Formula; System; Functional; Remark; Result
α-cristobalite SiO2 (101) with silanol number α_OH = 4.9 nm⁻² (single silanols); "C atom (in C2H6AlO; bonded to 2 H, C and Al) of the adsorbed product of the step O-AlEt2* + H2O → O-AlEt(OH)* + C2H6 (earlier: AlEt3 monomer binds at O-H and loses Et as C2H6), adsorbed at a surface density of 0.61 × 10¹⁴ per cm²"; HSE06 ΔSCF on r²SCAN+rVV10 geometries; "not checked against measurements; the product may have lower forms"; C 1s BE shift from C bound to 2 H, C and Al in gas-phase TEAl -0.27 eV
Ru(0001) with one hcp-bound O atom per four top-layer Ru atoms (2×2 periodicity); "C atom (in C3H7ClSi; bonded to 3 H and C) of reacted Si(nPr)Cl3 (split into C3H7ClSi (on O and Ru) and 2 × Cl (on Ru)), adsorbed at a surface density of 0.99 × 10¹⁴ per cm²"; r²SCAN ΔSCF on r²SCAN+rVV10 geometries; "not checked against measurements; other products may be lower; the hole is probably overscreened in this small cell; a charge-transfer final state, so the main line may lie higher"; "core-level C 1s binding-energy shift (relative to C bonded to 3 H and C in gaseous Si(nPr)Cl3, after adding the adsorbate-free surface's work function) -0.99 eV; final-state (screening) part of the C 1s shift (relative to C bonded to 3 H and C in gaseous Si(nPr)Cl3, after adding the adsorbate-free surface's work function) -1.09 eV"
F-terminated amorphous Al2O3 (7.2 F nm⁻²); "C atom (in C2H6In; bonded to 3 H and In; one of 2 alike) of reacted InMe3 (split into C2H6In (on F) and CH3 (on Al)), adsorbed at a surface density of 0.90 × 10¹⁴ per cm²"; PBEsol ΔSCF on r²SCAN+rVV10 geometries; "not checked against measurements; one small patch, and a learned potential made the glass; the surface is metastable, as it has a lower form; other products may be lower"; C 1s core-level shift relative to C bonded to 3 H and In in gas-phase InMe3 1.60 eV
bare a-InGaZnO4; C atom (bonded to 2 H, O and C) of intact adsorbed EtOH, adsorbed at a surface density of 0.86 × 10¹⁴ per cm²; r²SCAN ΔSCF on r²SCAN+rVV10 geometries; "not checked against measurements; one small patch, and a learned potential made the glass"; "core-level C 1s binding-energy shift (relative to C bonded to 2 H, O and C in gaseous EtOH) 0.36 eV; initial-state part of the C 1s shift (relative to C bonded to 2 H, O and C in gaseous EtOH) 1.59 eV; final-state (screening) part of the C 1s shift (relative to C bonded to 2 H, O and C in gaseous EtOH) -1.23 eV"
Mo(110)-(2×1) with 0.5 ML of O in threefold hollow sites; C atom (bonded to O and Ru) of intact adsorbed tricarbonyl(1,3-cyclohexadiene)ruthenium, adsorbed at a surface density of 0.89 × 10¹⁴ per cm²; PBEsol ΔSCF on r²SCAN+rVV10 geometries; "not checked against measurements; at best metastable, as a reacted form is lower"; core-level C 1s binding-energy shift (relative to C bonded to O and Ru in gaseous Ru(chd)(CO)3, after adding the adsorbate-free surface's work function) -1.44 eV
p(2×2) asymmetric-dimer reconstruction of clean Si(100); "C atom (in C2F3O2; bonded to 3 F and C) of reacted CF3COOH (split into C2F3O2 (on Si) and H (on Si)), adsorbed at a surface density of 0.85 × 10¹⁴ per cm²"; r²SCAN ΔSCF on r²SCAN+rVV10 geometries; "not checked against measurements; other products may be lower; less sure, as electrons probably drifted into a level that the hole pulls down"; "C 1s BE shift (reference: C attached to C and 3 F in CF3COOH vapor) -2.57 eV; final-state contribution to the C 1s core-level shift relative to C bonded to 3 F and C in gas-phase CF3COOH -1.90 eV"